First-principles data

Task: estimate the PBEsol result for Hf2ZrCN2 (I4/mmm).
Answer: (ρλ)_c 19.03 10⁻¹⁶ Ω m²